DFT results

1. yttrium lutetium oxide YLuO₃ (No. 156), P3m1 ordering, 33% unlike pairs: MACE-MPA-0 (machine-learned potential) volume 13 Å³/atom
2. VSi₅C₆ (No. 115), under 7.5 GPa: GFN1-xTB (tight binding) volume 11 Å³/atom